Simulation summary

Within rigid-ion Morse (force field), SnZn₂SiO₆ (space group R3) is found to have an isotropic shear modulus μ (Hill approximation) of 67.81 GPa, a VRH Young's modulus of 178.1 GPa, an elastic constant C11 of 325.8 GPa, an elastic constant C12 of 140.6 GPa, an elastic constant C13 of 67.92 GPa and an elastic constant C33 of 256.0 GPa.
NiPtCo₂ (space group Pmmm) was studied in EAM (force field), where its isotropic shear modulus μ (Hill approximation) equals 57.41 GPa, its VRH Young's modulus equals 156.5 GPa, its Hill-averaged Poisson ratio equals 0.363, its longitudinal sound velocity v_l (polycrystalline) equals 4.517 km s⁻¹, its speed of sound (shear waves, polycrystal) equals 2.093 km s⁻¹ and its Debye characteristic temperature from elastic data equals 308.5 K.
Sr2HfTiO6 (space group Amm2) was studied in MACE-MPA-0 (machine-learned potential), where its isotropic shear modulus μ (Hill approximation) equals 78.68 GPa and its VRH Young's modulus equals 197.4 GPa.
Ga₂CuInO₄ (space group P6̄m2) was studied in PBEsol, where its isotropic shear modulus μ (Hill approximation) equals 67.66 GPa, its VRH Young's modulus equals 177.1 GPa, its elastic constant C11 equals 251.6 GPa, its elastic constant C12 equals 88.10 GPa, its elastic constant C13 equals 77.57 GPa and its elastic constant C33 equals 427.0 GPa.